Computed values

LDA run on Hf5Ti2C7 (No. 2), neutral point defect C_i, 42-atom supercell, referenced to the pure elements (remark: doubtful: it includes the strain energy of another functional's geometry) finished: formation energy E_f = 1.9 eV
HSE run on Bi2OSF2 (No. 26) finished: calculated band gap = 3.3 eV
HSE06+D3 run on ordered GaSe0.25S0.75 (No. 12), nanosheet, 2L finished: mean nearest-neighbor separation = 2.346 Å, thickness d from the bottommost to the topmost atom = 12.95 Å, mean interlayer spacing ⟨d⟩ = 8.045 Å
PET-OMAD-S (machine-learned potential) run on CaYAgAl (No. 216), neutral point defect Vac_Ag, 32-atom supercell, referenced to the pure elements finished: formation energy E_f = 1.0 eV
HSE run on Cd25Fe2S27 (No. 107), middle pair finished: total spin moment per cell = 8 μ_B, largest atomic spin magnetic moment = 3.578 μ_B
OFR2 run on Ru3Co7Cu4 (No. 156), point defect Pd_Cu (next to 3 Co, 6 Cu and 3 Ru), Pd doping level: 25% finished: DOS within ~0.4 eV of EF = 0.930 states/eV per atom, spin polarisation near the Fermi level = -32.54 %, total spin moment per cell = 11.48 μ_B, largest atomic spin magnetic moment = 1.786 μ_B
r²SCAN run on SmTl (Pm-3m) (remark: doubtful: the cells may be in different spin or electronic states, so their differences needn't come from the stated change) finished: DOS within ~0.2 eV of EF = 4.161 states/eV per atom, spin polarisation near the Fermi level = 87.30 %
GGA-PBEsol run on LaSb (No. 123), (110) surface plane, slab thickness = 14.6 Å (remark: doubtful) finished: workfunction = 3.6 eV
HSE run on Cu7Zn (Fm-3m), neutral Zn-on-Cu antisite (next to 10 Cu and 2 Zn), 32-atom cell finished: DOS within ~0.4 eV of EF = 0.216 states/eV per atom
HSE run on Ba2MgAu (No. 123), (110) surface plane, slab thickness = 5.7 Å finished: workfunction = 2.2 eV
r²SCAN+rVV10 run on PtSn2Nb2S10 (No. 8) finished: formation enthalpy = -0.8 eV atom⁻¹
optB88-vdW run on Fe6GaGe (No. 123) finished: DOS within ~0.4 eV of EF = 0.678 states/eV per atom, spin polarisation near the Fermi level = -47.34 %, largest atomic spin magnetic moment = 2.304 μ_B
vdW-DF3-opt2 run on TaSn2 (No. 151), point defect Bi_Sn, on 1 of 18 sublattice sites finished: DOS within ~0.4 eV of EF = 0.444 states/eV per atom
PET-MAD-S 1.6 (machine-learned potential) run on Be2C (Fm-3m) finished: G_Hill = 222.7 GPa, aggregate Young's modulus Y (VRH) = 470.9 GPa, single-crystal elastic constant C11 = 539.1 GPa, single-crystal elastic constant C12 = -3.64 GPa, single-crystal elastic constant C44 = 195.2 GPa, Poisson's ratio (Voigt–Reuss–Hill average) = 0.057; vs observed: Young's modulus 314.4 GPa (CaF2 type), Poisson's ratio 0.1 (ceramic, 298 K, hot pressed, 92% dense, 90-96% pure)
PET-OMat-S (machine-learned potential) run on Pd6Ag2Ge (No. 189), neutral point defect Ag_Pd (13-fold site), 27-atom supercell, referenced to the pure elements finished: formation energy E_f = 0.0 eV
GGA-PBEsol run on ordered Sr0.75Ca0.25F2 (No. 139), neutral point defect Vac_Sr (site 2 of 2), 48-atom supercell, referenced to the pure elements finished: formation energy E_f = 13.9 eV
r²SCAN run on Co6AgCu7 (No. 38) finished: DOS within ~0.4 eV of EF = 0.630 states/eV per atom, spin polarisation near the Fermi level = -52.48 %, largest atomic spin magnetic moment = 1.987 μ_B
GGA-PBEsol run on Mn2CuAs2O8 (No. 2), (001) surface plane, slab thickness = 18.5 Å finished: workfunction = 5.4 eV
rev-vdW-DF2 run on Sn5Ge3Si4 (No. 156), point defect As_Ge (next to 3 Ge and 1 Sn), on 1 of 9 sublattice sites (remark: doubtful: it includes the strain energy of another functional's geometry) finished: energy of substitution = 0.2 eV
HSE12s run on VAu8 (No. 139), (001) surface plane, slab thickness = 4.0 Å (remark: not the ground state) finished: calculated band gap = 0.0 eV
GGA-PBEsol run on NbWCrMn (No. 216), neutral point defect Vac_Mn, cell size N_atoms = 32 finished: DOS within ~0.4 eV of EF = 0.590 states/eV per atom
GGA-PBEsol run on Fr2Se, slab cut parallel to the (110) plane, ca. 15 Å thick, outermost francium exchanged for cesium finished: calculated band gap = 1.3 eV
GGA-PBEsol run on Sc2Se3 (No. 12), point defect Cl_Se (site 1 of 2), on 1 of 18 sublattice sites (remark: doubtful) finished: energy of substitution = -0.7 eV
r²SCAN run on SrSnS2 (P21/m), (010) surface, 8.3 Å film (remark: doubtful: it includes the strain energy of another functional's geometry) finished: surface formation energy = 0.4 J/m2
r²SCAN run on Mg3TiRh4 (R-3m), (11-20) surface, 10.9 Å film finished: workfunction = 4.2 eV
HSE run on Ga4BP5 (R3m) finished: average volume per atom = 19 A^3/atom
r²SCAN run on Mg3NbIr4 (No. 123), point defect Pb_Mg (site 3 of 3), on 1 of 12 sublattice sites finished: energy of substitution = 1.6 eV
SOGGA run on La3GeS2 (No. 164), (11-20) surface plane, slab thickness = 6.4 Å (remark: doubtful: it includes the strain energy of another functional's geometry) finished: surface formation energy = 1.2 J/m2
HSE run on Ru4Rh5 (I4/mmm), (110) surface, 11.3 Å film (remark: doubtful: it includes the strain energy of another functional's geometry) finished: surface formation energy = 3.5 J/m2
TASK run on V4Pt (No. 166), (10-11) surface plane, slab thickness = 10.5 Å finished: workfunction = 2.9 eV
LDA run on Co2ZrSi2 (No. 139), point defect Mg_Co, on 1 of 10 sublattice sites finished: DOS within ~0.4 eV of EF = 0.609 states/eV per atom
GGA-PBEsol run on GaNbO4 (No. 109) finished: orientationally averaged effective hole mass (harmonic average) = 1.927 m_e, G_Hill = 85.96 GPa, aggregate Young's modulus Y (VRH) = 227.2 GPa, single-crystal elastic constant C11 = 404.9 GPa, single-crystal elastic constant C12 = 48.42 GPa